Computed values

Calculations on the recoil ejection of F from the surface of surface of amorphous HfO2, initially bare, where 0.8 O per nm² are each replaced by 2 F (kick along the outward normal to the F atom, which has 2 F-Hf bonds to the surface and lies 0.57 Å below the highest atom, 1.19 nm² cell at 0 K, one trajectory after a recoil of 9.467 eV) with r²SCAN molecular dynamics (remark: the fragment may still share charge with the slab where its flight was stopped; a learned potential made the glass) yield a normal translational energy E_n of F at time 5.58 fs of 8.62 eV, a normal translational energy E_n of F at time 11.57 fs of 7.09 eV, a normal translational energy E_n of F at time 17.05 fs of 5.83 eV, a normal translational energy E_n of F at time 24.31 fs of 4.57 eV, a normal translational energy E_n of F at time 32.37 fs of 3.61 eV and a normal translational energy E_n of F at time 41.22 fs of 2.93 eV.
With r²SCAN molecular dynamics, we obtain for the recoil ejection of F from the surface of rearranged form of fluorinated β-Ga2O3(010), with terminal F and bridging F (kick along the outward normal to the F atom, which has 2 F-Ga bonds to the surface and lies 0.31 Å below the highest atom, 1.37 nm² cell at 0 K, one trajectory after a recoil of 6.866 eV) a normal translational energy E_n of F at time 6.65 fs of 5.62 eV, a normal translational energy E_n of F at time 14.44 fs of 3.64 eV, a normal translational energy E_n of F at time 22.54 fs of 2.29 eV, a normal translational energy E_n of F at time 35.24 fs of 1.28 eV, a normal translational energy E_n of F at time 51.75 fs of 0.82 eV and a normal translational energy E_n of F at time 69.75 fs of 0.63 eV.
Calculations on the recoil ejection of F from the surface of hydroxylated α-Al2O3(0001), with 15.3 bridging OH per nm², then modified (added HF: 0.7 per nm²) (kick along the outward normal to the F atom, which has 2 F-Al bonds to the surface and lies 3.22 Å below the highest atom, 1.37 nm² cell at 0 K, one trajectory after a recoil of 9.583 eV) with r²SCAN molecular dynamics yield a normal translational energy E_n of F at time 5.55 fs of 8.68 eV, a normal translational energy E_n of F at time 11.52 fs of 7.26 eV, a normal translational energy E_n of F at time 16.9 fs of 6.31 eV, a normal translational energy E_n of F at time 23.86 fs of 5.41 eV, a normal translational energy E_n of F at time 30.07 fs of 4.81 eV and a normal translational energy E_n of F at time 37.98 fs of 4.28 eV.